DFT-r2SCAN run on Y2C3 (I-43d) finished: net spin moment = 0.00 μB/atom
DFT-r2SCAN run on Ru2SbTi (I4/mmm) (remark: the magnetic order is undecided) finished: net spin moment = 0.25 μB/atom